Calculated properties

r²SCAN+rVV10 run on Cs₂(NO₃)Cl (011) (Pnma, No. 62) finished: surface energy = 0.21 J/m²
r²SCAN run on NaMgBr3 (Pnma), (010) surface finished: surface energy = 0.20 J/m²
r²SCAN+rVV10 run on CsPrCuTe3 (Cmcm), (132) surface finished: surface energy = 0.40 J/m²
r²SCAN+rVV10 run on Cs₂Te₂S (111) (Pnma, No. 62) finished: surface energy = 0.28 J/m²